{"compound": "extra H atom at an interstitial site near the amorphous Al2O3/amorphous InGa3Zn2O8 interface", "system": "5.7 Å deep in the amorphous Al2O3 measured from interface #2, number of bonds: 1 to O for charge +1 e, 2 to Al for charge -1 e", "method": "HSE06", "remark": "one site in one model; a metastable level; its depth differs with its charge; this method missed its lab check", "ε(0/-1) − E_VBM, a-InGa3Zn2O8 [eV]": 2.13, "trap depth below the conduction band of amorphous InGa3Zn2O8, 0/-1 transition [eV]": 0.73, "ε(0/-1) − E_VBM, a-Al2O3 [eV]": 1.86, "trap depth below the conduction band of amorphous Al2O3, 0/-1 transition [eV]": 3.58}
{"compound": "an O vacancy with added 2 H near the interface of amorphous HfO2 on amorphous InGa3Zn2O8", "system": "0.1 Å into the amorphous HfO2 from interface 2", "method": "HSE06", "remark": "one site in one model; one charge is only metastable; the passivant doesn't stay bonded at the defect; includes a wider rearrangement of the stack; this method missed its lab check", "ε(+4/+3) − E_VBM, a-InGa3Zn2O8 [eV]": 4.18}